Calculated properties

* Ti substituting for Al at the Σ3 (112)[1-10] symmetric tilt grain boundary in CsCl-type NiAl, substituting on the most compressed Al site, one solute atom per 0.80 nm²: DFT (r2SCAN) (remark: not checked against measurements) segregation energy from a substitutional site in bulk NiAl (negative if bound) -0.06 eV